Computed values

crystal; symmetry; case; theory; remark; result
cubic In2O3; -; interstitial H paired with a substitutional Zn impurity at the In site, 6-fold O-coordinated In site, mean distance 2.19 Å, total magnetic moment 1 μB for q = +1 and 0 μB for q = 0, metastable configuration for q = +1; DFT-r2SCAN; such energies were too low in their lab check; vertical transition energy for radiative electron capture, initial charge state +1 1.12 eV
gaseous BCl2(OPh); -; name: dichloro(phenoxy)borane; binary-encounter-Bethe (BEB) theory on Hartree-Fock orbitals with an ωB97M-V threshold; this method missed its lab check; peak value of the total electron ionisation cross-section Q_ion 20.3 Å²
AlCo; Pm-3m; tensile loading in the [211] direction, uniaxial stress state; DFT-r2SCAN; -; tensile modulus at low strain 355 GPa
diffusion of the pair of substitutional S and a vacancy on Si sites in bulk NiSi2; -; -; RPBE; the same calculation in r2SCAN missed its lab check; energy barrier for migration 1.36 eV
solid Fe(C5H6ClO2)3 (C5H6ClO2 has SMILES CC(=O)C(Cl)=C(C)[O-]); -; molecular crystal, space group C2/c, 2 formula units per primitive cell; rev-vdW-DF2; -; "ρ_calc 1.655 g cm⁻³; unique-axis length 9.286 Å"
monoclinic HfO2; P21/c; substitutional Zr impurity at the Hf site paired with a substitutional C impurity at the O site, charge +1, spin 1/2, on the O site with 3 Hf at a mean 2.08 Å, about C1 symmetry, nucleus: Hf with 7 O at 2.04 to 2.24 Å, 3.14 Å from the atom with the most spin; DFT-HSE06; the isotropic part lacks core polarization; "¹⁷⁷Hf isotropic hyperfine parameter a_iso 27.5 MHz; axial part (A∥ − A_iso)/2 of the ¹⁷⁷Hf hyperfine tensor 1.86 MHz"
bare NiAl(110); -; ordered monolayer of the thiol C18H38S (R-SH → RS* + ½ H2, R = octadecyl), 4.33 molecules per nm², 1 per cell; r2SCAN+rVV10 on rev-vdW-DF2 geometries; not checked against measurements; "reaction energy per molecule relative to the uncoated surface and gas-phase molecules (negative = favorable) -2.69 eV; substrate work function before coating 4.90 eV"
cubic InP; F-43m; P-site vacancy paired with a substitutional Sn impurity at the In site, charge +2, atom: In with 3 P at 2.50 to 2.51 Å, 2.9 Å from the defect; r2SCAN ΔSCF; "such values missed their lab check, which had only other elements; one k-point can split like atoms by about 0.3 eV"; "change in indium 3d binding energy from its perfect-crystal value 0.94 eV; In 3d BE shift due to initial-state effects, relative to the perfect lattice 1.02 eV; final-state relaxation contribution to the In 3d BE shift from the perfect-lattice value -0.08 eV"
surface reaction CH3CH2I* → C2H5* + I* over Ru(0001) at a Me-amd coverage of 3.1 per nm²; -; 1.59 nm² cell, Me-amd: N,N'-dimethylacetamidinate; optB88-vdW//rev-vdW-DF2; the same calculation in rev-vdW-DF2 missed its lab check on clean surfaces' barriers; "Ea from the adsorbed reactant 0.32 eV; reverse reaction barrier with respect to separately adsorbed products 1.59 eV"
anatase TiO2 co-doped with 2 Mg and 4 Sb on Ti sites per 12 formula units; -; lowest-energy config. found, stress = 0, SG P-1; r2SCAN+rVV10; not checked against measurements; "effective coordination number (ECoN) of Ti 5.7; max. Ti displacement from ideal site 0.16 Å; mean distance between antimony and its coordinating neighbours 1.972 Å; d_min of Sb bonds 1.931 Å; effective coordination number (ECoN) of Sb 6; max. Sb displacement from ideal site 0.05 Å"
rutile-based superlattice of TiO2 and HfO2 layered parallel to the (101) plane; -; Pc phase at zero stress, repeating sequence of 3 and 1 cation layers, referred to the undistorted rutile axes; DFT-PBEsol; "not checked against measurements; the rutile cell can't hold a distortion that may lower it; functionals disagree on whether it's polar; the cell is polar, so this may be a frozen ferroelectric's response; undoped rutile TiO2 comes out much too soft"; P_ion (formal charges) 12.3 μC cm⁻²
otherwise Cl-covered Ge(001)-2×1; -; band of the antisymmetric Si-H stretch of SiH3 bonded to Ge (2 modes per cell) at the reacting site after the step SiH4(g) → SiH3* + H* (at the two atoms of one dimer (bare Ge and bare Ge)), 2.6 nm² cell; DFT-PBEsol; "not checked against measurements; the product may have lower forms"; IR band intensity per simulation cell (electric field along the surface normal) 0.9 km/mol
TiN; Fm-3m; ordered alloy with Co on 1 of 8 Ti sites, neutral Ti7CoN8 cell of symmetry Fm-3m, in tension along [100], other stresses relaxed; DFT-r2SCAN; -; "ε_trans (⊥ load, ⊥ [010]) at ε_axial = +15% -2.3 %; ε_trans (⊥ load, ⊥ [010]) at ε_axial = +17.5% -2.6 %; ε_trans (⊥ load, ⊥ [010]) at ε_axial = +20% -2.9 %"
Al(OH)2F + H2O → Al(OH)3 + HF (gas-phase protonolysis); -; -; ωB97X-D3(BJ); -; "newly formed Al–O bond distance in product 1 1.69 Å; Mayer bond order (MBO) of the newly formed Al–O bond in the first product 1.23; charge on Al in the first product from Hirshfeld population analysis 0.72 e; d(H–F) of the new bond in the second product 0.93 Å; MBO of the newly formed H–F bond in product 2 0.97"
Ca-doped polar orthorhombic (Pca2_1) HfO2 with Ca on 3.12% of cation sites, compensating vacancies on 1.56% and uncompensated vacancies on 1.56% of the O sites; -; cell and ions relaxed to zero stress, single Hf31CaO62 SQS cell, single-domain state, 1 along the long axis, 3 along P measured from the fluorite phase; DFT-PBEsol; not checked against measurements; "elastic stiffness constant C11 372 GPa; elastic stiffness constant C22 373 GPa; elastic stiffness constant C33 370 GPa; elastic stiffness constant C23 127 GPa; elastic stiffness constant C13 118 GPa; elastic stiffness constant C12 149 GPa"
hydroxylated (101) face of α-cristobalite SiO2 with 4.9 OH nm⁻² present as single silanols; -; "band of the antisymmetric Ru-C stretch of CH bonded to two C and Ru (mixed with the skeletal bend at CH bonded to two C and Ru; one mode per cell) at the reacting site before the step O-Ru(C5H5)* + H2O + H2O → O-Ru(OH)* + CpH + H2O (earlier: RuCp2 binds at O-H and loses Cp as CpH), 1.6 nm² surface cell"; DFT-PBEsol; not checked against measurements; IR band intensity per simulation cell (electric field along the surface normal) 1.3 km/mol
a-InGaZnO (In:Ga:Zn = 1:3:2); -; "Zn atom (bonded to 4 O; 3.26 Å from the defect) at an O vacancy holding one H (charge -1; as H on metal; the missing O was bonded to 2 Ga and 2 Zn; nearest metals Ga at 1.8 Å, Zn at 2.2 Å, Ga at 2.4 Å, Zn at 3.3 Å and Ga at 3.6 Å)"; DFT-r2SCAN; "such values missed their lab check; a learned potential made the glass; metals trap two of the electrons, and in HSE06 such forms are almost never as stable as charge +1"; "⁶⁷Zn NMR quadrupolar coupling parameter C_Q 11.6 MHz; EFG asymmetry parameter η 0.56"
Mo/o-Hf0.5Zr0.5O2/Mo stack in short circuit ((001)-oriented Pca2_1 film, (110)-oriented metal); -; thickness 8 cation planes, ordered alloy, bcc Mo electrodes strained onto the film, abrupt single-domain, P with respect to cubic fluorite, top interface with its first electrode layer replaced by Ti, P directed away from the top; TASK on r2SCAN+rVV10 geometries; the same calculation in HSE06 missed its lab check; "φBn at the interface where P points from the electrode into the film 1.29 eV; n-type SBH (polarization into the interface) 1.94 eV; p-type SBH (polarization away from the interface) 4.06 eV; hole injection barrier at the electrode to which the polarization points 3.41 eV"
monoclinic ZrO2; -; substitutional Ir impurity at the Zr site, charge -2, spin 1/2, about C1 symmetry, nucleus: Zr with 7 O at 2.05 to 2.22 Å, 3.58 Å from the atom with the most spin; PBEsol on HSE06 geometries; this charge is never the stable one; local spin population from Voronoi analysis 0.003 electrons
the gas-phase abstraction GeH4 + CF3 → GeH3 + CHF3; -; -; ωB97X-D3(BJ); -; "reacting Ge-H bond length in reactant 1 1.53 Å; Mayer bond order of the reacting Ge-H bond in the first reactant 0.96; Hirshfeld partial charge on the Ge atom of the first reactant 0.24 e"
rhombohedral LaAlO3; R-3c; Co on Al's site, in its lowest form at each charge; DFT-r2SCAN; "rough, as the host's stress is far from linear; the supercell may bias an open shell's anisotropy; a doubtful electronic state; not checked against measurements"; "biaxial strain coefficient of the formation energy ((001) plane, tensile strain positive) in charge state +1, Fermi energy at the valence-band maximum 1 meV/%; linear coefficient of E_f(ε) for uniaxial stress in the [100] direction, ε > 0 in tension, charge state +1, εF at the VBM 0 meV/%"
near-interface oxygen vacancy in a-Al2O3/a-SiO2; -; 2.6 Å into the amorphous Al2O3 from interface 1, total charge +2, reaction: H in the O vacancy + H on a nearby anion → the vacancy + H2; r2SCAN + harmonic transition-state theory; "one path at one site in one model; the H2 is bound to the site; only H's modes are counted, with one too many at the saddle; no tunnelling; not checked against measurements"; "ratio of forward rate constants for H and D, kf(H)/kf(D), at 125 °C 1.5; ratio of forward rate constants for H and D, kf(H)/kf(D), at 400 °C 1.2"
wurtzite BeO; -; interstitial F, in the lowest-energy configuration along its migration path; DD-r2SCAN; "a rival form or path lies close; not checked against measurements"; "defect relaxation volume in charge state +1 at EF = E_VBM 12.2 Å³; relaxation volume ΔV_rel of the +1 charge state, Fermi energy at the conduction band edge 20.3 Å³"
ferroelectric NbLiO3; R3c; substitutional Ir impurity at the Li site, chemical potentials referenced to the elemental phases; rev-vdW-DF2 with HSE06 band edges; not checked against measurements; "defect formation enthalpy with the Fermi energy at midgap 3.56 eV; defect charge state q (EF at midgap) 2 e"